Computed values

When H2 Hf1 S1 in Pmn21, orthorhombic is calculated with DFT-r2SCAN, the average volume per atom is 11.0 Å³/atom.

When Al1 In1 Se4 Zn1 in I-4, tetragonal is calculated with r2SCAN+rVV10, the average volume per atom is 25.5 Å³/atom.

When BaSrAl4 in F-43m is calculated with DFT-PBEsol, the average volume per atom is 23.8 Å³/atom.

When Sc2AsSe in Pmmn is calculated with PET-OMAD-S (machine-learned potential), the average volume per atom is 19.7 Å³/atom.

When ordered Sn0.25Si0.75 in R3m, rhombohedral (biaxial ε_∥ = +0.8%, (0001) plane) is calculated with GFN1-xTB (tight binding), the average volume per atom is 24.4 Å³/atom.

We ran DFT-PBEsol on tantalum phosphide in I41md, tetragonal (uniaxial strain ε = -3.6% along [001]) and found that its average volume per atom is 15.2 Å³/atom.

When Mo1 O8 Sn1 Y2 in I-4, tetragonal is calculated with AM05, the average volume per atom is 12.4 Å³/atom.

When Bi1 O1 P1 Pb4 in I4mm, tetragonal is calculated with DFT-PBEsol, the average volume per atom is 26.8 Å³/atom.